DFT results

Compound  Symmetry  Case  Functional  Bulk elastic modulus [GPa]
NbRu2Al  Fm-3m  at 6 GPa  PBEsol  277